zinc-blende GaAs [F-43m], tungsten incorporated on the gallium sublattice, charge +1, spin 1, about Td symmetry, nucleus: As with 4 Ga at 2.45 to 2.46 Å, 4.72 Å from the atom with the most spin, mean of 12 alike | r2SCAN on HSE06 geometries | C_Q(⁷⁵As) -3.90 MHz | local spin population from Voronoi analysis 0.005 electrons